Simulation summary

gaseous PdMe2, name: dimethylpalladium by ωB97X-D3(BJ) -> Pd-C distance (center to ligand) 1.979 Å, C-Pd-C angle 91 degrees
gaseous Pd(CO)3 by PBE0-D3(BJ) -> Pd-C distance (centre to ligand) 1.966 Å, intrinsic atomic orbital charge on the central Pd 0.37 e, Bader charge on the central Pd 0.28 e